First-principles data

We ran r²SCAN+rVV10 on Bi1 Br3 (space group C2/m) and found that its isochoric specific heat at 298 K is 0.218 J/(g K). When BaBAsS4 (space group Pnma) is calculated with r²SCAN+rVV10, the isochoric specific heat at 298 K is 0.419 J/(g K). We ran r²SCAN+rVV10 on Ba3 Cl1 Ga1 S4 (space group Pnma) and found that its isochoric specific heat at 298 K is 0.326 J/(g K). We ran r²SCAN+rVV10 on Er1 Rb1 Te3 Zn1 (space group Cmcm) and found that its isochoric specific heat at 298 K is 0.209 J/(g K). When chalcopyrite MgSnAs2 is calculated with r²SCAN+rVV10, the isochoric specific heat at 298 K is 0.317 J/(g K). When antifluorite Li2Se is calculated with r2SCAN, the isochoric specific heat at 298 K is 0.701 J/(g K). We ran r2SCAN on Bi2 La4 O9 (space group P1) and found that its isochoric specific heat at 298 K is 0.288 J/(g K). When Se2 Te1 Y2 (space group Immm) is calculated with r²SCAN+rVV10, the isochoric specific heat at 298 K is 0.259 J/(g K). We ran r²SCAN+rVV10 on S3 Si1 Sn1 (space group P21/c) and found that its isochoric specific heat at 298 K is 0.445 J/(g K). We ran r2SCAN on rhombohedral B4C and found that its isochoric specific heat at 298 K is 0.926 J/(g K). When Ag1 Ga1 Se4 Si1 (space group I-4) is calculated with r²SCAN+rVV10, the isochoric specific heat at 298 K is 0.309 J/(g K). When H1 O7 P2 Tl1 (space group P21/c) is calculated with r2SCAN, the isochoric specific heat at 298 K is 0.447 J/(g K).